BaMgZn3 (P42/mmc, No. 131)
functional: r2SCAN meta-GGA
mean Bader atomic volume of barium: 28.5 Å3
mean Bader atomic volume of magnesium: 10.1 Å3
mean Bader atomic volume of zinc: 26.7 Å3

Yb2W2C3 (C2/m, No. 12)
functional: r2SCAN meta-GGA
net spin moment: 0.10 Bohr magnetons per atom

RbNa2CeF6 (R3, No. 146)
functional: r²SCAN+U shifted to the HSE06 gap
ordinary index n_o at 589 nm (E ⊥ c): 1.43
c-axis refractive index at 589 nm: 1.42

Ag6SeF5 (C2/m)
functional: r2SCAN meta-GGA
mean Bader atomic volume of silver: 17.2 Å3
mean Bader atomic volume of selenium: 20.4 Å3
mean Bader atomic volume of fluorine: 12.0 Å3